1. Ba2TlIO6 in R-3, rhombohedral: DFT-PBEsol lowest zone-centre optic mode frequency (negative when imaginary) 64.89 cm^-1, average ε_∞ 5.047, orientationally averaged refractive index in the long-wavelength limit 2.247, birefringence (n_e − n_o) -0.095